Simulation summary

reaction 2 WOCl4(g) + B2H6(g) → W(s) + WO2Cl2(g) + 2 BCl3(g) + 3 H2(g) by RPBE//rev-vdW-DF2 (remark: this method missed its lab check, putting depositions too far uphill) → reaction energy (electronic) -0.88 eV, Gibbs free energy of reaction at 200 °C and 1 bar partial pressure of each gas -3.03 eV, Gibbs free energy of reaction at 300 °C and 1 bar partial pressure of each gas -3.40 eV, Gibbs free energy of reaction at 400 °C and 1 bar partial pressure of each gas -3.76 eV